When ordered Mg0.5Zn0.5Al2O4 (Cm) (+0.75% biaxial strain in the (001) plane) is calculated with rigid-ion Morse (force field), the volume is 9.6 Å³/atom.

When Zn6Te5Se (P31m) is calculated with DFT-PBEsol, the mean electron mass is 0.09 m_e.

We ran DFT (LDA) on Ga2AlNAs2 (P3m1) (remark: without LO-TO splitting) and found that its top optical phonon is 567 cm-1.

We ran DFT-PBEsol on MgZnAsF (P3m1) (at 4 GPa) and found that its lowest optical phonon at the zone centre (negative if imaginary) is -119.3 cm⁻¹.

When Co2PtNi (C2/m) (+2.4% biaxial strain in the (001) plane) is calculated with DFT-PBEsol (remark: doubtful), the energy relative to the unstrained cell is 14.56 meV/atom.

We ran DFT-r2SCAN on VHI (P63/mmc) (at 4 GPa) and found that its density of states within about 0.2 eV of the Fermi level is 0.870 states/eV per atom, its spin polarisation near the Fermi level is 100 % and its largest spin moment on one atom is 2.589 μB.

We ran DFT-PBE on PrTiFe11 (Imm2) and found that its energy of formation is -0.03 eV/atom.

When CsCl-type YZn is calculated with DFT-r2SCAN, the mean Fermi velocity is 3.899 10⁵ m/s.

When PtPd3Si4 (Pm) (+2.4% biaxial strain in the (010) plane) is calculated with PET-MAD-S 1.6 (machine-learned potential), the volume is 15.0 Å³/atom.

We ran DFT-PBE on ordered Mg0.25Zn0.75O (Cm) (+3% uniaxial strain along [001]) and found that its volume is 12.4 Å³/atom.

When Ga2GeSiO7 (Cm) is calculated with r2SCAN+D3(BJ)-ATM (remark: doubtful), the hole mass (harmonic mean over directions) is 2.087 m_e.

We ran DFT-PBEsol on ditantalum silicide (P-3m1) and found that its resistivity times mean free path, ρλ (in the basal plane) is 13.28 10⁻¹⁶ Ω m² and its resistivity times mean free path, ρλ (along c) is 18.92 10⁻¹⁶ Ω m².